When a surface Si atom (bonded to 3 O, and to Cl of the adsorbate; 1.2 Å below the adsorbate-free surface's top heavy atom) beside reacted Cl2 (split into CH3Cl (with CH3 from the slab, with no bond to the surface) and Cl (on Si)) on amorphous SiO2 with a surface Si-CH3 density of 4.1 nm⁻² (areal coverage of 0.69 per square nanometer) is calculated with r2SCAN on r2SCAN+rVV10 geometries (remark: one small patch, and a learned potential made the glass; other products may be lower), the Bader charge on Si in the ground state is 3.16 e and the atoms-in-molecules (AIM) charge on Si with the core vacancy present and its charge counted is 3.22 e.
When a surface Si atom (bonded to H and 3 Si, and to B of the adsorbate; 0.5 Å below the adsorbate-free surface's top heavy atom) beside intact adsorbed BH3 on Si(100)-p(2×2) (clean, buckled dimers) (areal coverage of 0.85 per square nanometer) is calculated with r2SCAN on r2SCAN+rVV10 geometries (remark: partly dissociated, with a bond stretched by over 18%), the Bader charge on Si in the ground state is 0.21 e and the atoms-in-molecules (AIM) charge on Si with the core vacancy present and its charge counted is -0.75 e.